Calculated properties

1. ferroelectric o-phase (Pca21) Hf0.5Zr0.5O2 (001) layer between two grounded Ti-terminated TiN (111) contacts, 8 cation planes thick, ordered alloy, rock-salt TiN strained to fit the film, abrupt single-domain model, polarization counted from cubic fluorite, with Sc in place of all the outermost cations and 1/2 O removed for each outermost cation at its top interface: RPBE on r2SCAN+rVV10 geometries (remark: not checked against measurements; electrons in the film probably pin an interface's barrier; such voltages were far off in lab checks, mostly with the wrong sign) built-in voltage (ΦBn,top − ΦBn,bottom)/q at D = 0 0.72 V